Simulation summary

NiTe in R-3m, +2% uniaxial strain along [1-100] by HSE06+D3(BJ) -> density of states within about 0.2 eV of the Fermi energy 0.471 states/eV per atom, average v_F 7.260 10⁵ m/s, energy relative to the unstrained structure 0.472 meV atom⁻¹, stress along the uniaxial loading direction (positive for tension) 0.698 GPa
hafnium niobium telluride (Hf2NbTe2) in I4/mmm by r2SCAN+D3(BJ) -> density of states within about 0.2 eV of the Fermi energy 0.444 states/eV per atom
Sr2CuZn intermetallic in Amm2 by DFT-LDA -> density of states within about 0.2 eV of the Fermi energy 0.616 states/eV per atom, average v_F 4.566 10⁵ m/s
Ga2C in P63/mmc by DFT (r2SCAN) -> density of states within about 0.2 eV of the Fermi energy 0.063 states/eV per atom
Pd2Ag3 intermetallic in C2/m by DFT (PBEsol) -> density of states within about 0.2 eV of the Fermi energy 0.309 states/eV per atom, Hill shear modulus 49.02 GPa, E_VRH 132.6 GPa, isotropic Poisson ratio (VRH) 0.352, longitudinal sound speed in the polycrystalline material 4.355 km/s, transverse elastic wave velocity in the polycrystal 2.079 km/s
yttrium iron gallium carbide (YFe2Ga2C) in P4/mmm by HISS -> density of states within about 0.2 eV of the Fermi energy 0.245 states/eV per atom, Hill shear modulus 123.0 GPa, E_VRH 298.5 GPa, elastic stiffness coefficient c11 360.4 GPa, elastic stiffness coefficient c12 140.3 GPa, elastic stiffness coefficient c13 88.98 GPa
ZrLiAg intermetallic in P4/nmm by r2SCAN+SOC -> density of states within about 0.2 eV of the Fermi energy 0.346 states/eV per atom
yttrium palladium nitride (Y2PdN2) in I4/mmm by OFR2 -> density of states within about 0.2 eV of the Fermi energy 0.051 states/eV per atom